Calculated properties

[DFT (r2SCAN)] Rb3V5O14 in P31m: average Bader volume of Rb = 25.5 Å3, average Bader volume of V = 7.4 Å3, average Bader volume of O = 16.6 Å3
[DFT (r2SCAN)] La4Pd3Au5 in Pm: average Bader volume of La = 21.4 Å3, average Bader volume of Pd = 22.1 Å3, average Bader volume of Au = 24.6 Å3
[DFT (r2SCAN)] AgScSe2 in R3m: average Bader volume of Ag = 23.4 Å3, average Bader volume of Sc = 10.8 Å3, average Bader volume of Se = 30.5 Å3
[DFT (r2SCAN)] CaYRu2In4 in Amm2: average Bader volume of Ca = 13.9 Å3, average Bader volume of Y = 16.8 Å3, average Bader volume of Ru = 24.0 Å3, average Bader volume of In = 24.2 Å3
[DFT (r2SCAN)] Co2PdPt8 in C2/m: average Bader volume of Co = 9.8 Å3, average Bader volume of Pd = 13.8 Å3, average Bader volume of Pt = 16.0 Å3
[r2SCAN+U] CaMnSiO4(OH) in P212121: average Bader volume of Ca = 11.6 Å3, average Bader volume of Mn = 7.7 Å3, average Bader volume of H = 1.1 Å3, average Bader volume of Si = 2.9 Å3, average Bader volume of O = 13.8 Å3
[r2SCAN+rVV10] C12H19Cl3N2O in P1: average Bader volume of C = 8.8 Å3, average Bader volume of H = 5.5 Å3, average Bader volume of O = 15.9 Å3, average Bader volume of N = 11.9 Å3, average Bader volume of Cl = 31.0 Å3
[DFT (r2SCAN)] Mg2Pd5InSi2 in P4/mbm: average Bader volume of Mg = 6.2 Å3, average Bader volume of Pd = 21.3 Å3, average Bader volume of In = 17.4 Å3, average Bader volume of Si = 13.1 Å3
[DFT (r2SCAN)] CuTaTe2 in P21/m: average Bader volume of Cu = 14.3 Å3, average Bader volume of Ta = 16.5 Å3, average Bader volume of Te = 29.4 Å3
[DFT (r2SCAN)] ScFe3B4 in Cmcm: average Bader volume of Sc = 9.1 Å3, average Bader volume of Fe = 10.1 Å3, average Bader volume of B = 8.0 Å3
[DFT (r2SCAN)] SrIrPdGe2 in P4/nmm: average Bader volume of Sr = 17.4 Å3, average Bader volume of Ir = 24.7 Å3, average Bader volume of Pd = 20.6 Å3, average Bader volume of Ge = 17.0 Å3
[DFT (r2SCAN)] TaSBr in F-43m: average Bader volume of Ta = 13.9 Å3, average Bader volume of S = 24.9 Å3, average Bader volume of Br = 29.1 Å3
[DFT (r2SCAN)] Ce2GaNbN5 in Cmc21: average Bader volume of Ce = 15.8 Å3, average Bader volume of Ga = 8.9 Å3, average Bader volume of Nb = 10.3 Å3, average Bader volume of N = 12.5 Å3
[r2SCAN+U] MgNiMnO(PO4)2 in Pnma: average Bader volume of Mg = 5.5 Å3, average Bader volume of Ni = 8.7 Å3, average Bader volume of Mn = 6.9 Å3, average Bader volume of P = 2.7 Å3, average Bader volume of O = 13.9 Å3
[DFT (r2SCAN)] Sc2RhZn in Pmma: average Bader volume of Sc = 11.1 Å3, average Bader volume of Rh = 25.1 Å3, average Bader volume of Zn = 22.5 Å3
[DFT (r2SCAN)] NdCoAsO in P4/nmm: average Bader volume of Nd = 17.4 Å3, average Bader volume of Co = 13.2 Å3, average Bader volume of As = 22.6 Å3, average Bader volume of O = 13.1 Å3
[r2SCAN+rVV10] CsAg3Br6 in P1: average Bader volume of Cs = 36.3 Å3, average Bader volume of Ag = 19.7 Å3, average Bader volume of Br = 33.2 Å3
[DFT (r2SCAN)] Bi6CdNb3O18 in P1: average Bader volume of Bi = 18.7 Å3, average Bader volume of Cd = 15.3 Å3, average Bader volume of Nb = 9.5 Å3, average Bader volume of O = 13.7 Å3
[DFT (r2SCAN)] Ba2CdUO6 in Fm-3m: average Bader volume of Ba = 24.3 Å3, average Bader volume of Cd = 13.4 Å3, average Bader volume of U = 13.6 Å3, average Bader volume of O = 14.4 Å3
[DFT (r2SCAN)] KYTi2O6 in C2/c: average Bader volume of K = 18.6 Å3, average Bader volume of Y = 12.6 Å3, average Bader volume of Ti = 8.4 Å3, average Bader volume of O = 17.4 Å3
[DFT (r2SCAN)] Ho3Pt2Ga9 in Immm: average Bader volume of Ho = 16.6 Å3, average Bader volume of Pt = 23.1 Å3, average Bader volume of Ga = 17.4 Å3
[DFT (r2SCAN)] V4MoMn3 in P4/mmm: average Bader volume of V = 11.5 Å3, average Bader volume of Mo = 17.8 Å3, average Bader volume of Mn = 14.9 Å3
[r2SCAN+rVV10] C17H14ClN3O4S in P-1: average Bader volume of C = 9.4 Å3, average Bader volume of H = 6.3 Å3, average Bader volume of O = 16.1 Å3, average Bader volume of N = 12.2 Å3, average Bader volume of S = 22.7 Å3, average Bader volume of Cl = 30.0 Å3
[DFT (r2SCAN)] Mg3CuGa2 in Pnma: average Bader volume of Mg = 7.2 Å3, average Bader volume of Cu = 20.9 Å3, average Bader volume of Ga = 32.8 Å3